Formula  Case  Theory  Remark  Result
α-quartz silicon(IV) oxide  Ga-N pair (GaSi–NO), charge +1, spin 1/2, about C1 symmetry, nucleus: O with 2 Si at 1.59 to 1.63 Å, 2.72 Å from the atom with the most spin  hybrid DFT (HSE06)  -  ¹⁷O hyperfine coupling (A_xx + A_yy + A_zz)/3 -6.03 MHz; anisotropic ¹⁷O hyperfine coupling constant b (A∥ = a + 2b) -4.15 MHz; ¹⁷O C_Q -5.35 MHz; quadrupolar asymmetry parameter η_Q 0.14; net unpaired spin inside the atomic Voronoi polyhedron 0.021 electrons; local s-channel spin population (PAW-sphere projection) 0.001 electrons
Pca2₁ HfO2 with 3.12% Ba on cation sites, compensated by vacancies on 1.56% of O sites  film orientation (001), +1% biaxial strain, Hf31BaO63 simulation cell, one quasi-random structure  DFT (PBEsol)  not checked against measurements  ε_r^S (static, mean) 23.9; static dielectric constant perpendicular to the film plane at constant strain 24.2; average high-frequency dielectric constant ε_∞ 5.11; κ along the long axis a (static, fixed strain) 21.4; clamped static relative permittivity along b 26.0; static relative permittivity ε_r along the polar c-axis at constant strain 24.2
gaseous SnF4(CO)  name: carbonyltetrafluorotin  ωB97M-V//ωB97X-D3(BJ)  not checked against measurements; DFT may falsely share the charge between the ion's pieces  adiabatic ionization energy (cation is a weakly bound complex of fragments) 12.37 eV
rutile TiO2 supercell (8 formula units) with 1 Zr substituting for Ti  commensurately strained (101) thin film on RuO2, film space group P1, ideal rutile frame, monodomain, mechanically clamped (constant strain), 0 K  DFT (LDA)  the same calculation in r2SCAN+rVV10 missed its lab check; a very soft mode makes the permittivity uncertain normal to the film; functionals disagree on whether it's polar; for one orientation of the dopants; the cell is polar, so this may be a frozen ferroelectric's response; undoped rutile TiO2 comes out much too soft  smallest eigenvalue of the static dielectric tensor 115; principal static dielectric constant ε_2 (ε_1 ≤ ε_2 ≤ ε_3) 141; static dielectric constant ε_s (largest principal component) 434
amorphous indium gallium zinc oxide with an atomic ratio of In:Ga:Zn = 2:1:2  In atom (bonded to 6 O at 2.09 to 2.52 Å), quenched, defect-free, sample ID 4  HSE06 on r2SCAN geometries  such values missed their lab check, which had only other elements; a learned potential made the glass  ¹¹⁵In quadrupolar coupling constant C_Q 354 MHz
electron-attachment-induced fragmentation of vapor-phase ReOF2 into ReOF⁻ and neutral F  -  B2GP-PLYP-D3(BJ)//ωB97X-D3(BJ)  not checked against measurements  reaction threshold energy from thermochemistry at 0 K 3.21 eV
oxygen loss from adsorbed CO2 (CO2* → CO* + O*) on the Ni/Si-terminated NiSi(010) slab with bulk axes b < a < c  -  rev-vdW-DF2  this method missed its lab check  intrinsic activation energy of the surface step, from the adsorbed reactant 0.53 eV; transition-state level on the energy profile, with the gas-phase reactant as zero -0.49 eV
AlH(CH3)2F adsorbed on Al-terminated RuAl(100) precovered with 13.0 F per nm²  in-plane cell area 1.07 nm²  RPBE//rev-vdW-DF2  the same calculation in rev-vdW-DF2 missed its lab check on clean surfaces; the surface itself rearranges; the layer rearranges into a higher form than its reference, and a lower one may exist  formation energy relative to Al(s), CH4(g), HF(g) and H2(g) 1.21 eV